formula, system, functional, d(Si–Br) of the forming bond [Å], Mayer bond order (MBO) of the Si–Br bond being formed
transition state for the gas-phase ligand-exchange reaction NbBr5 + SiCl4 → NbBr4Cl + SiBrCl3, singlet PES, ωB97X-D3(BJ), 2.46, 0.70